Calculated properties

Pd3Sc2Mg in P-3m1 | MACE-MPA-0 (machine-learned potential) | lowest optical phonon frequency at Γ (imaginary shown as negative): 47.68 cm^-1
In3Zn3Sc2 in Pmmm, substitutional Nb impurity at the Sc site, 1 in 8 | r2SCAN | substitutional energy: 0.98 eV
rock-salt cadmium selenide, substitutional Zr impurity at the Cd site, 1 in 27 | PBEsol | substitutional energy: -2.43 eV
Pt2LaMg2 in I4/mmm, (100)-oriented surface, 8.1 Å film | r2SCAN | average nearest-neighbour interatomic distance: 2.714 Å | vertical distance between the film's topmost and bottommost nuclei: 6.417 Å | shortest interatomic contact: 2.600 Å
CoCrV2 in P4/mmm, (110)-oriented surface, 4.1 Å film | r2SCAN (remark: doubtful) | vacuum work function: 4.41 eV
GaZr3N2 in P6_3/mmc, substitutional Pb impurity at the Ga site, 1 in 6 | r2SCAN | density of electronic states g(E) within roughly 0.4 eV on either side of the Fermi level: 0.394 states/eV per atom
InNi2PdSb in P3m1, (11-20)-oriented surface, 8.4 Å film | r2SCAN | average nearest-neighbour interatomic distance: 2.544 Å | vertical distance between the film's topmost and bottommost nuclei: 6.667 Å | shortest interatomic contact: 2.425 Å
W2N3, sheet | HISS | vacuum work function: 7.80 eV
Al2CaTe4 in I422 | mTASK | direction-averaged hole mass mh (harmonic mean): 0.340 m0
SnTi2WS8 in C2/m | rev-vdW-DF2 | density of electronic states g(E) within roughly 0.4 eV on either side of the Fermi level: 0.373 states/eV per atom
Au2CaSr2 in P4/mbm, (100)-oriented surface, 12.1 Å film | PBEsol | density of electronic states g(E) within roughly 0.2 eV on either side of the Fermi level: 0.622 states/eV per atom
In5Se8 in I-4m2, neutral Se vacancy (3-fold site), 26-atom cell | LDA | density of electronic states g(E) within roughly 0.4 eV on either side of the Fermi level: 0.181 states/eV per atom
SnLa in Cmcm | PBEsol | cell volume per atom: 30.9 Å^3/atom
NiSr2H5 in I4mm, neutral vacant H site (site 2 of 2), 32-atom cell | r2SCAN (remark: doubtful: the cells may be in different spin or electronic states, so their differences needn't come from the stated change) | density of electronic states g(E) within roughly 0.4 eV on either side of the Fermi level: 0.081 states/eV per atom
PdRb2H2 in I4/mmm, (110)-oriented surface, 9.0 Å film | PBEsol | E_surf: 0.20 J m⁻²
MoCs2OF5 in I4mm | PBEsol (remark: without LO-TO splitting) | ω_max(Γ): 936 cm^-1
Sn6InNi4 in I-42m, (100)-oriented surface, 10.1 Å film | PBEsol | vacuum work function: 4.43 eV
AlRuMnTi in F-43m | PBEsol | cell parameter a: 5.973 Å | density: 7.195 g/cm³ | average nearest-neighbour interatomic distance: 2.586 Å | shortest interatomic contact: 2.586 Å
MnPd2O6 in P-31m | OFR2 | average electron effective mass: 0.75 m0
Al5PtTi in P4/mmm | r²SCAN+SOC | density of electronic states g(E) within roughly 0.4 eV on either side of the Fermi level: 0.439 states/eV per atom
MoWTi2S8 in Pmm2, neutral vacant S site (next to 2 Ti and 1 W), 24-atom cell, from the pure elements | optB88-vdW (remark: doubtful: it includes the strain energy of another functional's geometry) | formation energy E_f: 2.27 eV
RhCoSb4 in Pc | PBEsol | density of electronic states g(E) within roughly 0.4 eV on either side of the Fermi level: 0.243 states/eV per atom | enthalpy of mixing ΔH_mix from the P21/c end members RhSb2 and CoSb2: 11.34 meV atom⁻¹
Ta2Nb3CN4 in P-6m2, Mo substituting for Nb (site 2 of 2), 1 in 12 | PBEsol | density of electronic states g(E) within roughly 0.4 eV on either side of the Fermi level: 0.261 states/eV per atom
Cd5PbS6 in Pm, neutral interstitial S, 24-atom cell, from the pure elements | PET-OMat-S (machine-learned potential) | formation energy E_f: 2.11 eV